| compound | space group | functional | Hill-averaged shear modulus GH [GPa] | Hill Young's modulus EH [GPa] | c11 [GPa] | c12 [GPa] | c13 [GPa] | c33 [GPa] |
|---|---|---|---|---|---|---|---|---|
| RuAl2 | I4/mmm | r2SCAN meta-GGA | 136.9 | 329.4 | 326.4 | 116.3 | 119.2 | 301.2 |